[V(C4H4O6)(H2O)4]⁺ cation in water, octahedral, triplet, ligand bound by 1 alcohol O and 1 carboxyl O, protonated at alcohol O and carboxyl O; ligand, in any protonation state: L-tartrate
functional: ωB97M-V/SMD//B3LYP-D4 with no outer waters
energy of the highest occupied molecular orbital: -9.457 eV
E_LUMO (possibly a diffuse state): -0.044 eV
continuum solvation free energy ΔG_solv: -483.9 kJ/mol
μ about the COM: 23.12 D

aqueous [Pt(NH2OH)(OH)(H2O)2]⁺, square planar, singlet, ligand bound by 1 amine N, protonated at O on N; ligand, in any protonation state: hydroxylamine
functional: ωB97M-V/SMD//B3LYP-D4 with no outer waters
energy of the highest occupied molecular orbital: -9.658 eV
E_LUMO (possibly a diffuse state): 0.629 eV
continuum solvation free energy ΔG_solv: -335.4 kJ/mol
μ about the COM: 8.52 D

[Cd(C2HO4)(H2O)5]⁺ cation in water, octahedral, singlet, ligand bound by 1 carboxyl O, protonated at carboxyl O; ligand, in any protonation state: oxalate
functional: ωB97M-V/SMD//B3LYP-D4 with no outer waters
energy of the highest occupied molecular orbital: -10.343 eV
E_LUMO (possibly a diffuse state): 0.312 eV
continuum solvation free energy ΔG_solv: -407.7 kJ/mol
μ about the COM: 18.61 D

aqueous [Ge(H2PO4)(OH)(H2O)], trigonal pyramidal, singlet, ligand bound by 1 phosphoryl O, protonated at phosphoryl O ×2; ligand, in any protonation state: phosphate
functional: ωB97M-V/SMD//B3LYP-D4 with no outer waters
energy of the highest occupied molecular orbital: -9.790 eV
E_LUMO (possibly a diffuse state): 0.870 eV
continuum solvation free energy ΔG_solv: -82.9 kJ/mol
dipole moment: 6.63 D

aqueous [NiCl4(H2O)2]⁻, octahedral, doublet
functional: ωB97M-V/SMD//B3LYP-D4 with no outer waters
energy of the highest occupied molecular orbital: -9.240 eV
E_LUMO (possibly a diffuse state): -3.019 eV
continuum solvation free energy ΔG_solv: -239.8 kJ/mol
μ about the COM: 2.85 D

[Bi(H3SiO4)2(H2O)3]⁺ cation in water, roughly square pyramidal, singlet, ligand bound by 2 O, protonated at O ×6; ligand, in any protonation state: silicate
functional: ωB97M-V/SMD//B3LYP-D4 with no outer waters
energy of the highest occupied molecular orbital: -11.013 eV
E_LUMO (possibly a diffuse state): 0.491 eV
continuum solvation free energy ΔG_solv: -392.0 kJ/mol
μ about the COM: 11.99 D